Calculated properties

With r²SCAN, we obtain for In₅Hf₂ [#127] (remark: metallic, and in good metals electrons carry most of the heat) an electron thermal conductivity ke at 300 K (WF law) of 24 W/(m·K), a Pugh's ductility index (B/G) of 1.61, a longitudinal sound velocity vL of 3.97 km s⁻¹, a shear-wave speed cs of 2.32 km s⁻¹, a Debye-averaged speed of sound of 2.57 km s⁻¹, a characteristic Debye temperature Θ of 268 K and a minimum lattice thermal conductivity κ_min of 0.59 W/(m·K).
With r²SCAN, we obtain for ZrCu₄S₄ [#121] a hydrostatic pressure coefficient of the energy gap of -17.0 meV/GPa, a calculated band gap volume deformation potential of 1.37 eV, a calculated change in the smallest direct energy gap per unit volumetric strain of -0.80 eV and a B of 80.3 GPa.
With r²SCAN, we obtain for MgIrZn2 [Fm-3m] a perceptual lightness L* of 80, an a* value of 1, a CIE 1976 b* coordinate of 6 and a chroma C* of 6.
Calculations on C14H13N5O5S [P-1] with HSE06 yield a calculated smallest valence-to-conduction band separation at the same k-point of 3.42 eV and a calculated electronic band gap Eg with SOC included of 3.37 eV.
Calculations on Ba₄KB₃N₆ [#229] with r²SCAN yield an occupation n_3p per K atom of 6.0, a barycentre of the filled part of the K 3p band referenced to the valence band edge Ev of -12.80 eV, an occupation n_5p per Ba atom of 6.0, a barycentre of the filled part of the Ba 5p band referenced to the valence band edge Ev of -12.11 eV, an occupation n_2p per B atom of 1.6 and a barycentre of the filled part of the B 2p band referenced to the valence band edge Ev of -2.83 eV.
With r2SCAN+rVV10, we obtain for Rb2RuCl5 [P4/mmm] a calculated E_gap of 0.00 eV.
Calculations on ZnZr₂B₂ [#65] with r²SCAN yield a plasma frequency ωp of 3.61 eV, an rms Fermi velocity ⟨v_F²⟩^(1/2) of 5.78 ×10⁵ m/s, an electrical resistivity times electron MFP of 22.7 ×10⁻¹⁶ Ω m², a lowest plasma frequency ωp of 3.28 eV, a Drude plasma energy (maximum over directions) of 3.87 eV and a ρ0λ along the best axis of 20.7 ×10⁻¹⁶ Ω m².
Calculations on WTiMgO₆ [#163] with r²SCAN yield an electron DOS effective mass of 14 m₀, a 300 K effective density of conduction-band states NC of 1.2e+21 cm^-3, an energy offset of the second conduction band from the first of 0.00 eV, an effective hole mass of 2.0 m₀, a density of states effective mass of holes of 6.7 m₀ and a Nv at 300 K of 4.4e+20 cm^-3.